Calculated properties

When a neutral Si interstitial in ScNi2Si (P63/mmc) (32-atom cell, from the pure elements) is calculated with MACE-MPA-0 (machine-learned potential), the ΔE_f is -0.3 eV.